| Formula | Space group | Method | Remark | Magnetic moment [Bohr magnetons per atom] |
|---|---|---|---|---|
| monoclinic La1 Si1 Te3 | P2_1/c | r2SCAN+rVV10 | - | 0.00 |
| rhombohedral N2 Se2 Zr3 | R-3m | r2SCAN | - | 0.00 |
| cubic Cu7 Se4 | P-43m | LDA | - | 0.00 |
| Ti2ReNi2Ga | P-3m1 | PBEsol | - | 0.00 |
| trigonal Li1 Lu1 Mg1 N2 | P3m1 | r2SCAN | - | 0.00 |
| orthorhombic Cu1 Lu1 O3 | Pnma | r2SCAN+U+rVV10 | - | 0.00 |
| In3W4Se11 | P3 | vdW-DF3-opt2 | - | 0.00 |
| hexagonal Lu2 Na1 Se3 | P6_3/mmc | r2SCAN | - | 0.00 |
| orthorhombic Ru2 Sn1 Y2 | Immm | r2SCAN | - | 0.00 |
| orthorhombic Al2 Cs1 Cu1 Te4 | Ima2 | r2SCAN+rVV10 | - | 0.00 |
| monoclinic Rb4 S21 Sc15 | Cm | r2SCAN+rVV10 | - | 0.00 |
| triclinic Ni2 Pd13 | P-1 | r2SCAN | - | 0.45 |
| orthorhombic H1 O3 Te1 | Pna2_1 | r2SCAN+D4 | - | 0.00 |
| Rb2Sc5MgIr8Ge2 | I4/mmm | r2SCAN+rVV10 | - | 0.00 |
| Sr14Ni7O27 | P3 | r2SCAN | the magnetic order is undecided | 0.04 |
| tetragonal Ge1 In2 N4 Zn1 | I-42m | r2SCAN | - | 0.00 |
| tetragonal Mn1 Pt4 | I4/m | r2SCAN | - | 0.00 |
| CaPt10Cu18Zn3 | P4/mmm | r2SCAN | - | 0.00 |
| triclinic Ag1 F6 Mn1 | P-1 | r2SCAN+U | - | 0.25 |
| tetragonal Ac1 Ba1 Sb1 Te3 Y2 | P4/mmm | r2SCAN+rVV10 | - | 0.00 |
| orthorhombic Bi1 Cs1 Mo2 O8 | Pccm | r2SCAN | - | 0.00 |
| triclinic K2 Mo2 O7 | P-1 | PBEsol | - | 0.00 |
| Fe2ReIn | Cmcm | r2SCAN | the magnetic order is undecided | 1.37 |
| monoclinic Ba2 Ir3 Ni4 Y2 | C2/m | r2SCAN | - | 0.00 |